When a pair made of a missing O atom and Sr on the Hf site in ferroelectric orthorhombic HfO₂ (charge +1, spin 1/2, on the O site with 3 Hf at a mean 2.10 Å, about C1 symmetry, nucleus: O with 3 Hf at 2.07 to 2.81 Å, 1 O at 2.19 Å and 1 Sr at 2.67 Å, with the most spin) is calculated with HSE (remark: this charge is never the stable one; the electron may be partly the host's own), the ¹⁷O A-tensor eigenvalue of smallest magnitude is 28.5 MHz, the intermediate-magnitude principal value of the ¹⁷O hyperfine tensor is 30.0 MHz, the principal component of A(¹⁷O) with the largest absolute value is -216 MHz and the core spin-polarisation contribution to A_iso(¹⁷O) is 70.3 MHz.

We ran HSE on a pair made of N on the O site and N on the O site in θ-Al₂O₃ (charge -1, spin 1/2, on the O site with 3 Al at a mean 1.79 Å and the O site with 3 Al at a mean 1.79 Å, about C2h symmetry, nucleus: O with 3 Al at 1.75 to 1.87 Å, 3.04 Å from the atom with the most spin, mean of 2 alike) (remark: this charge is never the stable one) and found that its ¹⁷O A-tensor eigenvalue of smallest magnitude is -0.94 MHz, its intermediate-magnitude principal value of the ¹⁷O hyperfine tensor is -0.96 MHz, its principal component of A(¹⁷O) with the largest absolute value is -5.69 MHz and its core spin-polarisation contribution to A_iso(¹⁷O) is 1.12 MHz.

We ran HSE on Ge on Zr's site next to Sr on Zr's site in monoclinic ZrO2 (P21/c) (charge -1, spin 1/2, about C1 symmetry, nucleus: O with 3 Zr at 2.06 to 2.14 Å, 2.71 Å from the atom with the most spin) (remark: this charge is never the stable one) and found that its ¹⁷O A-tensor eigenvalue of smallest magnitude is -1.16 MHz, its intermediate-magnitude principal value of the ¹⁷O hyperfine tensor is -1.29 MHz, its principal component of A(¹⁷O) with the largest absolute value is -10.6 MHz and its core spin-polarisation contribution to A_iso(¹⁷O) is 2.43 MHz.